Calculations on Rb2W3Mo3Te3Se3 (P-6) with G₀W₀@r2SCAN (with r2SCAN's spin-orbit coupling added) yield a computed minimum direct band gap (G0W0+SOC) of 0.73 eV and a computed energy of the minimum direct gap above E_g in G₀W₀ with SO coupling of 0.20 eV.
With r²SCAN, we obtain for GeHfO4 (#141) (temperature: 300) a κ_L along the highest-κ direction at 300 K (r2SCAN, BTE) of 14.35 W/(m K), a r2SCAN-BTE orientationally averaged lattice thermal conductivity at 300 K in the isotopically pure limit of 13.05 W/(m K), a 4-phonon to total scattering rate ratio for heat-carrying modes (phonon BTE, r2SCAN, 300 K) of 4.1 %, a phonon mean-free-path at a normalised accumulated thermal conductivity of 0.5 at 300 K (Peierls–Boltzmann equation, r²SCAN) of 49.2 nm, a lattice contribution to the thermal conductivity along a at 300 K (Boltzmann transport, r2SCAN functional) of 12.26 W/(m K) and a lattice thermal conductivity along the b axis at 300 K (BTE, r2SCAN) of 12.26 W/(m K).